[RPBE] Zr at the Σ13 (431)[-111] symmetric tilt grain boundary in fcc Cu, one solute atom per 0.98 nm² (remark: the same calculation in r2SCAN missed its lab check): segregation energy at the most stable site, relative to a substitutional site in bulk Cu (negative = favorable segregation) = -1.12 eV